First-principles data

A-type La2O3, Au-for-La substitution (Au_La) by HSE06 → charge-state transition level (-2/0) referenced to the VBM 2.21 eV, charge-state transition level (-2/0) under the CBM 3.06 eV, charge-state transition level (-4/-2) referenced to the VBM 4.25 eV, charge-state transition level (-4/-2) under the CBM 1.03 eV
CuBC4N4 (space group P-43m), (211) surface, ending in N over C (out of 3 C) and N, from the bulk band edges by r²SCAN → E_vac − E_VBM 7.56 eV
tetragonal CoIn3 (space group P4_2/mnm), (001) facet, In-terminated, with CoIn beneath by r²SCAN → direction-averaged surface stress (tensile positive) 0.2 N/m
LiSi2N3 (space group Cmc21), Al on Si's site by r²SCAN with HSE06 band edges (remark: further charges may be stable) → number of unpaired electrons in the 0 charge state 1, number of unpaired electrons in the -1 charge state 0.00
α-ZnMoO4, (01-1) facet, O-terminated, with 2 O beneath by r²SCAN → Δz of surface O (positive away from the slab center) -0.04 angstrom
monoclinic Ta2O5 (space group C2/m), (010) facet, Ta2O5-terminated, with Ta2O5 beneath, from the bulk band edges by r²SCAN → electron affinity 4.11 eV [experiment: Ta2O5 (phase not stated): electron affinity = 3.3 eV]
W0.381Mo0.619S2 (space group P6_3/mmc), random alloy by HSE06 → calculated band-gap energy (incl. SOC) 1.45 eV, calculated minimum direct band gap over the sampled k-points 2.17 eV, calculated bowing constant of the band gap 0.19 eV, optical bowing coefficient including spin–orbit interaction 0.31 eV
monoclinic MnFeSi2O6 (space group C2/c), (110) facet, O-terminated, with Mn beneath by r²SCAN+U → Δz of surface O (positive away from the slab center) 0.07 angstrom
La1.792Lu0.208O3 (space group Ia-3), random alloy by HSE06 → calculated band-gap energy (incl. SOC) 4.81 eV
stannite Cu2CdSnSe4 (space group I-42m), Cd on Cu's site by r²SCAN with HSE06 band edges (remark: further charges may be stable) → charge-state transition level (0/+1) referenced to the VBM 0.60 eV, charge-state transition level (0/+1) under the CBM 0.00 eV
orthorhombic Co2Mn3O8 (space group Pmn2_1), (110) facet, O-terminated, with Mn (out of MnO), O (out of MnO2), MnO (out of MnO2), O (out of MnO), O and MnO beneath by r²SCAN+U → sphere-integrated magnetisation of the outermost manganese atoms 2.59 μB
monoclinic Ge(SeO3)2 (space group P2_1/c), self-trapped electron by r²SCAN → EST 0.71 eV, depth of the level below the bottom of the conduction band 2.71 eV, strain energy of the distorted lattice 2.00 eV, hopping energy barrier E_hop 0.71 eV